Calculations on tetragonal PbIrBa (space group P4/nmm) (under 8 GPa) with DFT-PBEsol yield a reflectance at 589 nm of 48.86 %, a refractive index at 589 nm of 3.009, an extinction coefficient at 589 nm of 2.732 and a refractive index at 193 nm of 1.743.

Calculations on rhombohedral Hg2Mg5Se3Te4 (space group R3m) with vdW-DF yield a hole mass (harmonic mean over directions) of 0.273 m_e.